Calculations on the band of the Si-H stretch of SiH bonded to three Si (one mode per cell) at the reacting site after the step GeH3* → GeH* + H2(g) (at two bonded surface atoms (Si-GeH3 and Si-H)) on otherwise H-covered Si(110) (1.3 nm² cell) with GGA-PBEsol (remark: the product may have lower forms) yield an average bond length for the stretching mode of 1.504 Å.
With GGA-PBEsol, we obtain for the band of the Si-O stretch of OH bonded to Si (mixed with the motion of the slab's own bonds; one mode per cell) at the reacting site after the step O-H* + SiMe3Cl → O-SiMe2Cl* + CH4 on OH-terminated amorphous SiO2 (4.1 OH nm⁻²) (1.5 nm² supercell) (remark: one small patch, and a learned potential made the glass; the product may have lower forms) an average bond length for the stretching mode of 1.638 Å.